* L11 PtCu: r²SCAN crystallographic density D$_x$ 15.77 g/cm3, decomposition energy (negative if stable) -24 meV atom⁻¹, cohesion energy 4.97 eV per atom, DOS(E$_F$) 0.38 per eV per atom [measured: PtCu (hongshiite, R-3m): density 15.63 g/cm³]
* La$_3$Bi$_5$O$_8$I$_8$ (P4mm): HSE06 calculated smallest direct band-gap energy E$_g$,dir 2.42 eV